{"compound": "MgLa2Ge3Si3", "space_group": "Amm2, orthorhombic", "system": "in the unit cell of La2AgGe3Si3", "method": "PBEsol", "density of electronic states g(E) within roughly 0.2 eV on either side of the Fermi level [states/eV per atom]": 0.320}
{"compound": "platinum tin silicide Pt2SnSi", "space_group": "Pmn2_1, orthorhombic", "method": "PET-OMAD-S (machine-learned potential)", "average volume per atom [Å3/atom]": 17}
{"compound": "lanthanum iron aluminum oxide La2FeAlO6", "space_group": "P4/mmm, tetragonal", "method": "CHGNet 0.3.0 (machine-learned potential)", "Hill shear modulus [GPa]": 77.84, "aggregate Young's modulus Y (VRH) [GPa]": 201.6, "elastic modulus C11 [GPa]": 272.6, "elastic modulus C12 [GPa]": 103.0, "elastic modulus C13 [GPa]": 114.2, "elastic modulus C33 [GPa]": 269.2}
{"compound": "C15 Al2Y", "method": "LDA", "enthalpy of formation [eV/atom]": -0.6, "measured": "formation enthalpy -151 kJ/mol, or -0.523 eV/atom (298 K)"}
{"compound": "yttrium scandium fluoride YSc2F9", "space_group": "Cmmm, orthorhombic", "method": "PET-MAD-S 1.6 (machine-learned potential)", "remark": "without LO-TO splitting", "top zone-centre optical mode [cm^-1]": 627}
{"compound": "Bi4AsO4Br", "space_group": "C2/m, monoclinic", "method": "SevenNet-l3i5 (machine-learned potential)", "average volume per atom [Å3/atom]": 20}
{"compound": "BaIr2Bi2", "space_group": "I4/mmm", "method": "PBEsol", "calculated VBM–CBM gap [eV]": 0.0}
{"compound": "vanadium molybdenum selenide VMo3Se8", "space_group": "Imm2, orthorhombic", "method": "GFN1-xTB (tight binding)", "remark": "doubtful: it relaxed to a cell whose proportions differ from the given one's by over 8%", "density of electronic states g(E) within roughly 0.4 eV on either side of the Fermi level [states/eV per atom]": 0.538}
{"compound": "β-Si3N4", "space_group": "P63/m", "system": "+1.5% biaxial strain in the (0001) plane, other dimensions held", "method": "PBE", "calculated lowest direct band-gap energy E_dir [eV]": 4.438, "measured": "unstrained Si3N4 (c (cubic), Fd-3m): band gap 4.8 eV"}
{"compound": "Ga2In3BN6", "space_group": "P3m1, trigonal", "system": "pressure: 5 GPa", "method": "PBE", "remark": "doubtful: the gap is so narrow that the bands may be inverted", "hole effective mass mh* harmonically averaged over directions [m₀]": 0.202}
{"compound": "lead zinc selenide PbZnSe2", "space_group": "P3m1, trigonal", "method": "PET-MAD-S 1.6 (machine-learned potential)", "average volume per atom [Å3/atom]": 30}
{"compound": "rock-salt CsCl", "space_group": "Fm-3m", "system": "at 3 GPa", "method": "GW (G0W0 from PBE)", "calculated lowest direct band-gap energy E_dir [eV]": 7.795, "measured": "CsCl (Pm-3m) at ambient pressure: band gap 8.3 eV"}
{"compound": "intermetallic TiMo", "space_group": "Cmmm, orthorhombic", "system": "pressure: 16 GPa", "method": "revTPSS", "calculated VBM–CBM gap [eV]": 0.0}
{"compound": "FeSb2", "space_group": "Pnnm", "system": "-0.75% biaxial strain in the (010) plane", "method": "MACE-MPA-0 (machine-learned potential)", "E_strain [meV/atom]": 1.432, "direction-averaged in-plane stress σip (positive for tension) [GPa]": -1.532}
{"compound": "MoNbS3Se", "space_group": "P3m1, trigonal", "system": "pressure: 6 GPa", "method": "PBE+D3(BJ)", "lattice parameter a [Å]": 3.198, "c [Å]": 11.52, "crystallographic density Dx [g cm⁻³]": 5.923, "mean distance to the closest neighbouring atom [Å]": 2.430}
{"compound": "As4SeS", "space_group": "P-3m1", "method": "r2SCAN+D3(BJ)", "average volume per atom [Å3/atom]": 22}